Computed values

monoclinic ZrO2 (P21/c), Ru on Zr's site, net spin 1 μB at charge -3 and 0 μB at charge -4, in a metastable form at charge -3 | HISS (remark: one charge is never the lowest (negative U); a lower electronic state was found; one vibration describes it poorly; such values missed their lab check) | Huang-Rhys parameter for charge state -3, from the relaxed geometry of charge state -4: 57 | ħω_eff, charge state q = -3, along the -3/-4 configuration coordinate: 30 meV | Huang-Rhys parameter for charge state -4, from the relaxed geometry of charge state -3: 58 | ħω_eff, charge state q = -4, along the -3/-4 configuration coordinate: 28 meV